DFT results

We ran HSE on Ge4 Hf1 Pd4 Zr3 (Cm) (remark: doubtful: it includes the strain energy of another functional's geometry) and found that its formation energy from the elements is -0.97 eV/atom.